Calculated properties

Compound	Case	Functional	Remark	Result
hydroxylated monoclinic HfO₂(-111) with 2.3 terminal and 2.3 bridging OH/nm²	reaction O-H* + Ir(acac)3 → O-Ir(acac)2* + Hacac (first ligand exchange), 1.31 nm² supercell	r²SCAN+rVV10	a structure isn't fully relaxed; that state lies past the path's highest saddle	zero-point correction to the adsorption energy before reaction 0.02 eV
hydrogen-terminated silicon (111) with one Si-H bond per top-layer atom	etch step (*Si)GeH2F + H(g) → *Si• + GeH3F(g) (H• breaking the last Ge-Si back bond, from the Ge side), cell area 1.15 nm²	r²SCAN+rVV10	-	zero-point correction to the adsorption energy before reaction 0.02 eV; zero-point correction to the reaction energy (from the separated reactants to the separated products) 0.18 eV
otherwise hydrogen-covered (000-1) face of 4H-SiC with bilayer steps	reaction SiH2Cl2(g) → SiHCl2* + H* (dissociative adsorption; SiHCl2 goes to the Si atom and H to the C atom) at an atom of a step's edge and the lower terrace's nearest (bare Si and bare C), 2.62 nm² supercell	r²SCAN+rVV10	-	zero-point correction to the adsorption energy before reaction 0.01 eV; zero-point correction to the reaction energy (from the separated reactants to the product) 0.12 eV
bare Cu(111)	etch step NF3(g) → F (on 3 Cu) + NF2 (on 1 Cu) (NF3 breaking its N-F bond), 0.88 nm² cell	r²SCAN+rVV10	-	zero-point correction to the adsorption energy before reaction 0.01 eV; zero-point correction to the reaction energy (from the separated reactants to the product) -0.05 eV
hydroxylated α-cristobalite SiO₂(101) with 4.9 single silanols per nm²	reaction O-Hf(C5H5)(NMe2)2* + H2O → O-Hf(C5H5)(NMe2)(OH)* + HNMe2 (co-reactant's ligand exchange; following O-H* + HfCp(NMe2)3 → O-Hf(C5H5)(NMe2)2* + HNMe2; the grafted Hf is bonded to one O of the surface), 1.63 nm² supercell	r²SCAN+rVV10	-	zero-point correction to the adsorption energy before reaction 0.11 eV; zero-point correction to the reaction energy (from the separated reactants to the separated products) 0.08 eV
a-Si₃N₄ slab carrying 4.3 F and 4.3 NH per nm² of surface	etch step F2(g) → F (on a further H) + F (on a further N), with the surface's N-H parted, which frees HF (the first reaction of F2 near the Si-N back bond of (*N)3SiF), at a site with one N that starts bonded to Si at 1.74, Si at 1.77 and Si at 1.79 Å, 1.16 nm² cell	r²SCAN+rVV10	one patch of a glass that a learned potential made; one site of one small amorphous model; the surface is metastable, as it has a lower form	zero-point correction to the adsorption energy before reaction 0.01 eV
fluorinated α-Al₂O₃(0001), θ(F) = 15.3 nm⁻²	ligand transfer F* + HCOOH → HCOO* + HF, which hands HCOO to a top Al atom (originally bonded to 3 O and 3 F), 1.37 nm² supercell	r²SCAN+rVV10	-	zero-point correction to the adsorption energy before reaction 0.03 eV
hydroxylated bixbyite In₂O₃(111) with 3.4 bridging OH/nm²	reaction O-H* + HfCl4 → O-HfCl3* + HCl (first ligand exchange), 1.78 nm² supercell	r²SCAN+rVV10	-	zero-point correction to the adsorption energy before reaction 0.04 eV